Computed values

hexagonal lanthanum oxide, (Hf$_{\mathrm{La}}$ + Sr$_{\mathrm{La}}$) complex, ground-state configuration in each charge state; DD-r2SCAN (remark: depends on the cell's size; not checked against measurements); relaxation volume (charge -2, Fermi level at the valence band top) 5.0 Å³; relaxation volume (charge -2, Fermi level at the conduction band bottom) 4.0 Å³
Os_1 on Ni(100); transition-state theory on RPBE (remark: the same calculation in r2SCAN+rVV10 missed its lab check on barriers); rate per path of hopping in the easiest direction (25 °C) 5.7e-07 s⁻¹; rate per path of hopping in the easiest direction (100 °C) 0.0032 s⁻¹; rate per path of hopping in the easiest direction (250 °C) 60 s⁻¹; rate per path of hopping in the easiest direction (400 °C) 14000 s⁻¹